crystal & space group & system & theory & modulus of elasticity in shear [GPa] & E-modulus [GPa] \\
\hline
LiCaLaH6 & P3 & - & r2SCAN & 30 & 69 \\
Zr3Co8Cu & R3m & no spin & r2SCAN & 90.2 & 236 \\
TiGeO$_{4}$ & P$\bar{4}$2$_{1}$m & - & r2SCAN & 131 & 333 \\
Sr$_{2}$Nb$_{2}$O$_{7}$ (strontium pyroniobate) & Cmcm & - & r2SCAN & 69 & 175 \\
BaSi$_{6}$N$_{8}$ & Imm2 & - & r2SCAN & 115 & 282 \\
MnNi9Ga2 & P4/mmm & - & r2SCAN & 92 & 238 \\
MnCoAl$_{5}$ & P4/mmm & - & r2SCAN & 72 & 176 \\
Ti$_{3}$Ru & Immm & - & r2SCAN & 81 & 207 \\
Cu$_{2}$CoO$_{4}$ & Fd$\bar{3}$m & - & r²SCAN+U+rVV10 & 64 & 173 \\
Li$_{2}$HfSe$_{3}$ & C2/m & - & r²SCAN+rVV10 & 31.6 & 77 \\
LaIr2Ge2 & P4/nmm & - & r2SCAN & 58 & 156 \\
ScCo$_{3}$B$_{2}$ & P6/mmm & - & r2SCAN & 144 & 357 \\
AcN (actinium mononitride) & P6$_{3}$mc & - & r²SCAN+rVV10 & 17 & 47 \\
Rb$_{3}$Mn$_{2}$F$_{7}$ & I4/mmm & - & r²SCAN+U & 23 & 60 \\